Tc3Ba4O10 in I4/mmm by r²SCAN => E_form -2.48 eV/atom
BiLa4As3 in Pmmm by r2SCAN+rVV10 => E_form -1.67 eV/atom
Ni3Cu in I4/mmm by r²SCAN => E_form 0.04 eV/atom
BaScIrO6 in P312 by r²SCAN => E_form -2.07 eV/atom
Sc4ZnC2Bi in P-6m2 by r²SCAN => E_form -0.61 eV/atom
Cu2FeBr6 in C2/c by r2SCAN+U+rVV10 => E_form -0.50 eV/atom
AlNa4SbO6 in C2 by r²SCAN => E_form -2.14 eV/atom
CuBi2KS4 in Cmc2_1 by r²SCAN => E_form -0.65 eV/atom